First-principles data

At the HSE06 on r2SCAN geometries level, an In atom (bonded to 6 O; 2.57 Å from the defect) at interstitial H (charge -1; as a hydroxyl; nearest metals Ga at 2.5 Å, In at 2.6 Å, In at 2.8 Å, In at 2.9 Å and In at 3.0 Å) in non-crystalline In-Ga oxide of metal composition In:Ga = 1:1 (remark: such values missed their lab check, which had only other elements; a learned potential made the glass; metals trap two of the electrons, and in HSE06 such forms are almost never as stable as charge +1; includes a lasting rearrangement of the glass) shows a quadrupole coupling constant C_Q of ¹¹⁵In of -270 MHz. At the HSE06 level, a Nb substitutional on Si in low quartz (SiO₂) (remark: the carriers may be the host's own; a further charge may be stable; this method missed its lab check) shows a lowest thermodynamically stable charge state of -2 e. According to RPBE//rev-vdW-DF2, cyclo[C(CHCH2)CHCH(O)CHCHCH] adsorbed on Mo(111) (remark: the same calculation in rev-vdW-DF2 missed its lab check) has an E_f [CH₄(g)/H₂O(g)/H₂(g) reference] of 8.97 eV. According to RPBE ΔSCF on r2SCAN+rVV10 geometries, a B atom (in B2H5; bonded to 3 H and B, and to Ni and Al of the surface) of reacted B2H6 (split into B2H5 (on Al and Ni) and H (on Ni)) on bare NiAl (110) substrate (coverage 1.08 per nm²) (remark: not checked against measurements; other products may be lower) has a B 1s binding energy shift with respect to B bound to 4 H and another B in gaseous B₂H₆ (adsorbate-free surface's work function added) of -3.35 eV. At the ωB97M-V/SMD//B3LYP-D4 with 12 explicit outer waters and a learned potential's vibrations level, the aqueous conversion of [Sn(C5H7O2)(H2O)2]⁺ (seesaw, singlet, ligand bound by 2 carbonyl O) to [Sn(C5H7O2)(H2O)3]⁺ (square pyramidal, singlet, ligand bound by 2 carbonyl O) (balanced by liquid water; ligand, in any protonation state: acetylacetonate) (remark: not checked against measurements; unsure by about 10 kJ/mol) shows a ΔG° at 25 °C of 4.0 kJ/mol. At the LAK on r2SCAN geometries level, an In atom (bonded to 4 O; to 5 O without the defect; 2.53 Å from the defect) at an O vacancy holding one H (charge +1; as H on metal; the missing O was bonded to 1 In, 1 Ga and 2 Zn; nearest metals Zn at 1.7 Å, Zn at 1.9 Å, Ga at 2.2 Å, In at 2.5 Å and Zn at 3.1 Å) in amorphous InGaZnO4 of low density (4.75 g/cm³) (remark: such values missed their lab check, which had only other elements; a learned potential made the glass) shows a quadrupole coupling constant C_Q of ¹¹⁵In of 298 MHz. According to r2SCAN+rVV10//rev-vdW-DF2, the reaction SiF3N(CH3)2* → SiF2N(CH3)2* + F* on Si-terminated C54-TiSi2(111) (remark: not checked against measurements) has a reaction energy relative to isolated adsorbed species, without coadsorbate interactions of -0.27 eV. At the transition-state theory on HSE06-D3(BJ)//r2SCAN+rVV10 level, the etch step H2O2(g) → H2O (near the surface, with no covalent bond to it) + O (on the site's own Ge and its neighbour Si), with the surface's Ge-Si (the named bond) parted (the first reaction of H2O2 near the Ge-Si dimer bond of (*Si)2(*SiH)GeH; Ge in place of the reacting Si atom) on Si(100)-(2×1) passivated with one H per dimer atom (two per dimer) (1.18 nm² cell) (remark: r2SCAN+rVV10 missed its lab check on barriers; another bond may react more easily) shows a log10 of the rate in s⁻¹ at which a free site reacts over the barrier with the gas at 1 Torr, 25 °C of -12.7, a log10 of the rate in s⁻¹ at which a free site reacts over the barrier with the gas at 1 Torr, 250 °C of -6.2, a log10 of the rate in s⁻¹ at which a free site reacts over the barrier with the gas at 1 Torr, 600 °C of -2.5, a log10 of the unimolecular rate constant in s⁻¹ at 25 °C, adsorbed state to transition state of -5.7 and a log10 of the unimolecular rate constant in s⁻¹ at 250 °C, adsorbed state to transition state of 1.8. At the transition-state theory on rev-vdW-DF2//r2SCAN+rVV10 level, the reaction O-H* + AlMe3 → O-AlMe2* + CH4 (AlMe3 = trimethylaluminium) at a full inhibitor layer of (dimethylamino)trimethylsilane (bound by SiMe3(NMe2) + H* → SiC3H9* + C2H7N; 2.7 per nm²), less one molecule per cell, on amorphous Al2O3 with 7.2 OH per nm² (1.11 nm² cell, gas at 10 Pa) (remark: not checked against measurements; one patch of a glass that a learned potential made; the slab has a lower form; with estimated vibrations) shows an Arrhenius activation energy for reaction from the adsorbed state (250 °C) of 0.18 eV, a log10 of the rate constant from the adsorbed state in s⁻¹ at 250 °C of 11.4, a common logarithm of the rate coefficient for the reverse process (per second) at 250 °C of -6.8, an E_A (Arrhenius) for volatile product desorption at 250 °C of 0.13 eV, a log10 of the desorption rate constant of the gaseous product in s⁻¹ at 250 °C of 11.8 and a decadic logarithm of the reaction probability per incident molecule at 250 °C of 0.0. According to r2SCAN+rVV10, Mo(CO)6 adsorbed on a full inhibitor layer of thiophene (bound by thiophene → C4H4S*; 2.7 per nm²) on bare (110) face of tungsten (1.48 nm² cell) (remark: not checked against measurements) has a molecular adsorption energy (negative if bound) of -0.61 eV. At the RPBE at r2SCAN's lattice level, Nb on Hf's site next to Si on Hf's site in monoclinic HfO2 (P21/c) (charge +1, C1 symmetry, local vibrational mode: the highest of 2, mainly a stretch of O-Si) (remark: its lab check passed, but had no case like this) shows a harmonic frequency of 929 1/cm. At the PBE0-D3(BJ)//ωB97X-D3(BJ) level, the gas-phase dissociative electron attachment e⁻ + InCl2(Me-amd) → InCl2⁻ + Me-amd (Me-amd: N,N'-dimethylacetamidinato) (remark: not checked against measurements) shows a reaction threshold energy from thermochemistry at 0 K of 0.14 eV. According to harmonic transition-state theory on RPBE//rev-vdW-DF2, the elementary step *AlH → *Al + *H on Ru(0001) has a log10 of the reverse rate coefficient in s⁻¹ per surface site at 300 °C, for unit coverages of the reacting species of 11.6. According to r²SCAN, an unsupported 0.66-nm-thick nanosheet with (111) faces, made of cubic Rh (Fm3̄m, #225) (3 atomic layers) (remark: not checked against measurements) has a formation energy per atom relative to the parent bulk crystal at 0 K of 0.576 eV per atom and an excess energy normalized by the nominal surface area at 0 K of 2.21 J/m². At the r²SCAN level, an In atom (bonded to 5 O; 3.45 Å from the defect) at interstitial H (charge -1; as H on metal; nearest metals In at 1.8 Å, In at 1.9 Å, In at 2.8 Å, In at 2.9 Å and In at 3.5 Å) in In₂O₃ (amorphous) (remark: such values missed their lab check, which had only other elements; a learned potential made the glass; usually not the lowest form at this charge) shows a quadrupole coupling constant C_Q of ¹¹⁵In of -134 MHz and an EFG asymmetry parameter η of 0.23. At the DD-PBE0 on HSE06 geometries level, an O interstitial defect in beta-Si₃N₄ (charge +1, spin 1/2, about C1 symmetry, nucleus: Si with 1 O at 1.66 Å and 3 N at 1.68 to 1.70 Å, 2.73 Å from the atom with the most spin) (remark: the isotropic part lacks core polarization) shows a Fermi-contact hyperfine coupling a for silicon-29 of -33.7 MHz and an A_dip(²⁹Si) (A∥ = A_iso + 2A_dip) of -4.33 MHz. At the optB88-vdW//rev-vdW-DF2 level, the reaction Pt(CH3)2(cod)(g) + 1/3 Si3H8(g) → PtSi(s) + 5 C2H2(g) + 16/3 H2(g) (cod: 1,5-cyclooctadiene) (remark: this method missed its lab check, putting depositions too far uphill) shows a reaction energy (electronic) of 10.86 eV, a Gibbs free energy of reaction at 200 °C and 1 bar partial pressure of each gas of 3.34 eV, a Gibbs free energy of reaction at 300 °C and 1 bar partial pressure of each gas of 2.05 eV and a Gibbs free energy of reaction at 400 °C and 1 bar partial pressure of each gas of 0.74 eV. At the PBEsol level, tetragonal SrPdSn₃ (I4mm, #107) (r2SCAN structure) shows a specific Sharvin conductance, (001) plane of 0.322 ×10¹⁵ S/m², a specific Sharvin conductance, (100) plane of 0.431 ×10¹⁵ S/m², a specific Sharvin conductance, (110) plane of 0.432 ×10¹⁵ S/m², a specific Sharvin conductance, (101) plane of 0.425 ×10¹⁵ S/m² and a specific Sharvin conductance, (111) plane of 0.427 ×10¹⁵ S/m². At the ωB97M-V without VV10//ωB97X-D3(BJ) level, gaseous TiClBr (name: bromochlorotitanium) shows a dipole moment of 0.04 D. According to rev-vdW-DF2, the reaction H2O* + Cl* → HCl* + OH* on Ni(111) (remark: not checked against measurements) has a reaction energy relative to isolated adsorbed species, without coadsorbate interactions of 1.22 eV. At the LAK on r2SCAN geometries level, an O atom (bonded to 2 In and 1 Ga; 3.06 Å from the defect) at an O vacancy holding two H (charge 0; as two H on metals; the missing O was bonded to 4 In; nearest metals In at 1.9 Å, In at 2.2 Å, In at 2.4 Å, In at 2.4 Å and Ga at 3.4 Å) in amorphous mixed oxide of indium, gallium and zinc in the atomic proportions 3:1:2 (remark: such values missed their lab check; a learned potential made the glass) shows a ¹⁷O NMR quadrupolar coupling parameter C_Q of 3.61 MHz. At the r²SCAN level, an In atom (bonded to 4 O; 3.30 Å from the defect) at interstitial H (charge -1; as a hydroxyl; nearest metals Ga at 2.3 Å, In at 2.5 Å, In at 2.7 Å, In at 2.9 Å and Zn at 3.2 Å) in amorphous mixed oxide of indium, gallium and zinc in the atomic proportions 2:2:1 (remark: such values missed their lab check, which had only other elements; a learned potential made the glass; metals trap two of the electrons, and in HSE06 such forms are almost never as stable as charge +1) shows a quadrupole coupling constant C_Q of ¹¹⁵In of -322 MHz and an EFG asymmetry parameter η of 0.54. At the ωB97M-V/C-PCM//B3LYP-D4 level, the aqueous cleavage of the Si-H bond of Si(SiH3)(OH)2-H (a cluster model of silicon) by F⁻ (3 further explicit waters, etchant at 1 mol/L, associative path) (remark: this method missed its lab check; the change with temperature is unreliable) shows a log10 of the Eyring rate constant per bond (s⁻¹) at 80 °C and 1 M etchant of 2.6. According to ωB97X-D3(BJ), gaseous TeO3⁺ (doublet, cation of: tellurium trioxide) has a net Hirshfeld charge on the Te atom of 1.07 e, a least positive Hirshfeld partial charge among the oxygen atoms of -0.03 e, a highest Hirshfeld charge on any O atom of -0.02 e, an unpaired spin population on tellurium from Hirshfeld analysis of 0.03, a least positive Hirshfeld spin population of any oxygen atom of -0.90 and a maximum Hirshfeld atomic spin population for O of 0.93. According to rev-vdW-DF2 on r2SCAN+rVV10 geometries, one Ru atom on free-standing monolayer GaS with one S vacancy in the upper face (remark: not checked against measurements; a trap on the path costs more to leave; from below, a trap on the path costs more to leave; the highest hop lies on one face, not in the crossing; leaving the opening costs more) has a crossing barrier from the upper face to the lower face, with the landed adatom as initial state of 2.50 eV and a penetration barrier from below, relative to the landing site of 0.17 eV. According to LAK ΔSCF on r2SCAN geometries, an added O atom (bonded to 5 Ti at 2.05 to 2.24 Å; 2.4 Å into the electrode from the electrode's outer plane) at interstitial O (2.4 Å into the electrode from the electrode's outer plane) in a stack of m-phase ZrO₂(010) film between TiN(001) contacts with 5.5 added oxygen atoms per square nanometer (remark: atoms' shifts narrowly missed their lab check; one small model of the interface; includes a wider rearrangement of the stack; atoms move off their sites; the shift's zero is unsure by a few tenths of an eV; includes this model's interface dipole) has a ΔBE(O 1s) vs. the defect-free m-ZrO₂(010) mean at 3–5.5 Å from the metal of 0.24 eV. At the LDA level, rutile TiO₂ with 1 Ti replaced by Sn in a supercell of 8 formula units ((101) film clamped to the lattice of RuO2, space group P-1, the ideal rutile cell's axes, single domain at 0 K and fixed strain) (remark: the same calculation in r2SCAN+rVV10 missed its lab check; functionals disagree on whether it's polar; for one orientation of the dopants; undoped rutile TiO2 comes out much too soft) shows an isotropic average of the static dielectric tensor of 204, an out-of-plane static κ of 255, a static κ along the a axis of 285, a zero-frequency dielectric constant for E ∥ b of 172 and an ε_c(0) of 156. At the r²SCAN level, a complex of an Al substitutional on Ga and interstitial O in monoclinic Ga₂O₃ (charge 0, on the Ga site with 6 O at 1.94 to 2.07 Å and the O site with 3 Ga at 1.84 to 1.94 Å, atom: O with 1 O at 1.46 Å, 1 Al at 1.84 Å and 1 Ga at 1.87 Å, bonded to the defect's own O) shows a ground-state Bader charge of O of -0.83 e and a change in O Bader charge relative to the perfect crystal of 0.47 e. At the scalar-relativistic ωB97M-V level, an isolated pair of neutral Rh and Xe atoms (lowest electronic state found, classical scattering by the repulsive part of the potential, by centre-of-mass energy) (remark: not checked against measurements) shows a transport cross section at 100 eV of 5.42 Å², a transport cross section at 300 eV of 3.55 Å², a transport cross section at 1000 eV of 2.00 Å² and a transport cross section at 3000 eV of 1.08 Å². At the r2SCAN on HSE06 geometries level, a Sb substitutional on N in GaN (charge +1, spin 1/2, about C1 symmetry, nucleus: Ga with 3 N at 1.93 Å and 1 Sb at 2.40 Å, 2.4 Å from the atom with the most spin) (remark: the isotropic part lacks core polarization; in a test radical the isotropic part was over 25% off the all-electron value) shows a ⁶⁹Ga isotropic hyperfine coupling of -40.7 MHz and an axial hyperfine coupling constant b of ⁶⁹Ga (with A∥ = a + 2b) of -2.61 MHz. At the LC-ωPBE-D3(BJ)/SMD//B3LYP-D4 level, the aqueous cleavage of the Nb-O bond of NbO(OH)2-ONbO(OH)2 (a cluster model of Nb2O5) by OH⁻ (3 further explicit waters, etchant at 1 mol/L, hydrolysis) (remark: this method missed its lab check; the metal has fewer neighbors than in many solids, so may react far more easily than its film; the metal may hold too few waters; ωB97M-V's barriers on metals are below measured ones; forms with a further bridge, which can be much lower, were left out) shows an activation free energy at 25 °C (largest rise from the reactants or any earlier minimum) of 60.9 kJ/mol and a log10 of the Eyring rate constant per bond (s⁻¹) at 25 °C and 1 M etchant of 2.1. According to r2SCAN+rVV10, single Ta atom on freestanding 1T-TiS₂ monolayer with one S vacancy in the top S layer (where it lands from below) (remark: the spin state depends on the k-mesh; the atom pulls one of the sheet's from its place) has a m_Hirshfeld(Ta) of 0.02 μB and a total spin moment M_tot of 0.89 μB.